First-principles data

Calculations on delafossite silver cobaltite (#166) (temperature: 300, mass of: Ag, mass: 23.0) with Boltzmann equation in r²SCAN+U, with Ag's mass set to 23 yield an average lattice thermal conductivity at room temperature (BTE, r2SCAN+U) with the atomic mass of one element changed of 95.98 W/m·K, a maximum directional κ$_{lat}$ at room temperature from the phonon BTE with r²SCAN+U force constants and an artificial mass for one element of 112.63 W/m·K, a minimum over directions of the lattice thermal conductivity κ$_{l}$ at room temperature from r2SCAN+U Boltzmann transport with mass substitution on one element of 62.68 W/m·K, a κ$_{L}$,max/κ$_{L}$,min at room temperature with the mass of one element modified (r²SCAN+U, BTE) of 1.80, a mean lattice thermal conductivity κ$_{l}$ at room temperature with all elements monoisotopic and one assigned a different mass (Boltzmann transport, r2SCAN with a Hubbard U) of 96.91 W/m·K and an average frequency-normalised phonon broadening at room temperature from Boltzmann transport in r2SCAN+U with a modified mass for one element of 0.34 %.
With Boltzmann equation in r²SCAN+U, with O's mass set to 51, we obtain for vanadium(II) oxide (#59) (temperature: 300, mass of: O, mass: 51.0) (remark: without scattering by spins) an average lattice thermal conductivity at room temperature (BTE, r2SCAN+U) with the atomic mass of one element changed of 67.12 W/m·K, a maximum directional κ$_{lat}$ at room temperature from the phonon BTE with r²SCAN+U force constants and an artificial mass for one element of 81.37 W/m·K, a minimum over directions of the lattice thermal conductivity κ$_{l}$ at room temperature from r2SCAN+U Boltzmann transport with mass substitution on one element of 59.61 W/m·K, a κ$_{L}$,max/κ$_{L}$,min at room temperature with the mass of one element modified (r²SCAN+U, BTE) of 1.37, a mean lattice thermal conductivity κ$_{l}$ at room temperature with all elements monoisotopic and one assigned a different mass (Boltzmann transport, r2SCAN with a Hubbard U) of 67.67 W/m·K and a r²SCAN+U phonon BTE thermal conductivity in the a direction at room temperature with a modified mass for one atomic species of 81.37 W/m·K.
Calculations on KMoO$_{2}$ (#166) (temperature: 300, mass of: K, mass: 23.0) with Boltzmann equation in r²SCAN+U, with K's mass set to 23 (remark: without scattering by spins) yield an average lattice thermal conductivity at room temperature (BTE, r2SCAN+U) with the atomic mass of one element changed of 15.71 W/m·K, a maximum directional κ$_{lat}$ at room temperature from the phonon BTE with r²SCAN+U force constants and an artificial mass for one element of 20.14 W/m·K, a minimum over directions of the lattice thermal conductivity κ$_{l}$ at room temperature from r2SCAN+U Boltzmann transport with mass substitution on one element of 6.84 W/m·K, a κ$_{L}$,max/κ$_{L}$,min at room temperature with the mass of one element modified (r²SCAN+U, BTE) of 2.95, a mean lattice thermal conductivity κ$_{l}$ at room temperature with all elements monoisotopic and one assigned a different mass (Boltzmann transport, r2SCAN with a Hubbard U) of 16.58 W/m·K and a r²SCAN+U phonon BTE thermal conductivity in the a direction at room temperature with a modified mass for one atomic species of 20.14 W/m·K.
With Boltzmann equation in r²SCAN+U, with Sr's mass set to 137.3, we obtain for Sr$_{7}$Mn$_{4}$O$_{15}$ (#14) (temperature: 300, mass of: Sr, mass: 137.3) (remark: without scattering by spins) an average lattice thermal conductivity at room temperature (BTE, r2SCAN+U) with the atomic mass of one element changed of 1.42 W/m·K, a maximum directional κ$_{lat}$ at room temperature from the phonon BTE with r²SCAN+U force constants and an artificial mass for one element of 1.54 W/m·K, a minimum over directions of the lattice thermal conductivity κ$_{l}$ at room temperature from r2SCAN+U Boltzmann transport with mass substitution on one element of 1.27 W/m·K, a κ$_{L}$,max/κ$_{L}$,min at room temperature with the mass of one element modified (r²SCAN+U, BTE) of 1.21, a mean lattice thermal conductivity κ$_{l}$ at room temperature with all elements monoisotopic and one assigned a different mass (Boltzmann transport, r2SCAN with a Hubbard U) of 1.43 W/m·K and a r²SCAN+U phonon BTE thermal conductivity in the a direction at room temperature with a modified mass for one atomic species of 1.27 W/m·K.
With Boltzmann equation in r²SCAN+U, with Ca's mass set to 137, we obtain for tricalcium tungstate (#148) (temperature: 300, mass of: Ca, mass: 137.0) an average lattice thermal conductivity at room temperature (BTE, r2SCAN+U) with the atomic mass of one element changed of 6.61 W/m·K, a maximum directional κ$_{lat}$ at room temperature from the phonon BTE with r²SCAN+U force constants and an artificial mass for one element of 6.96 W/m·K, a minimum over directions of the lattice thermal conductivity κ$_{l}$ at room temperature from r2SCAN+U Boltzmann transport with mass substitution on one element of 5.89 W/m·K, a κ$_{L}$,max/κ$_{L}$,min at room temperature with the mass of one element modified (r²SCAN+U, BTE) of 1.18, a mean lattice thermal conductivity κ$_{l}$ at room temperature with all elements monoisotopic and one assigned a different mass (Boltzmann transport, r2SCAN with a Hubbard U) of 6.66 W/m·K and an average frequency-normalised phonon broadening at room temperature from Boltzmann transport in r2SCAN+U with a modified mass for one element of 2.28 %.
Calculations on NiSi(BO3)2 (R-3) (temperature: 300, mass of: Ni, mass: 24.3) with Boltzmann equation in r²SCAN+U, with Ni's mass set to 24.3 (remark: without scattering by spins) yield an average lattice thermal conductivity at room temperature (BTE, r2SCAN+U) with the atomic mass of one element changed of 30.85 W/m·K, a maximum directional κ$_{lat}$ at room temperature from the phonon BTE with r²SCAN+U force constants and an artificial mass for one element of 35.51 W/m·K, a minimum over directions of the lattice thermal conductivity κ$_{l}$ at room temperature from r2SCAN+U Boltzmann transport with mass substitution on one element of 21.52 W/m·K, a κ$_{L}$,max/κ$_{L}$,min at room temperature with the mass of one element modified (r²SCAN+U, BTE) of 1.65, a mean lattice thermal conductivity κ$_{l}$ at room temperature with all elements monoisotopic and one assigned a different mass (Boltzmann transport, r2SCAN with a Hubbard U) of 31.63 W/m·K and a r²SCAN+U phonon BTE thermal conductivity in the a direction at room temperature with a modified mass for one atomic species of 35.51 W/m·K.
With Boltzmann equation in r²SCAN+U, with Cl's mass set to 19, we obtain for Li2VO2Cl (C2/m) (temperature: 300, mass of: Cl, mass: 19.0) (remark: without scattering by spins) an average lattice thermal conductivity at room temperature (BTE, r2SCAN+U) with the atomic mass of one element changed of 4.00 W/m·K, a maximum directional κ$_{lat}$ at room temperature from the phonon BTE with r²SCAN+U force constants and an artificial mass for one element of 4.79 W/m·K, a minimum over directions of the lattice thermal conductivity κ$_{l}$ at room temperature from r2SCAN+U Boltzmann transport with mass substitution on one element of 2.65 W/m·K, a κ$_{L}$,max/κ$_{L}$,min at room temperature with the mass of one element modified (r²SCAN+U, BTE) of 1.81, a mean lattice thermal conductivity κ$_{l}$ at room temperature with all elements monoisotopic and one assigned a different mass (Boltzmann transport, r2SCAN with a Hubbard U) of 4.03 W/m·K and a r²SCAN+U phonon BTE thermal conductivity in the a direction at room temperature with a modified mass for one atomic species of 4.57 W/m·K.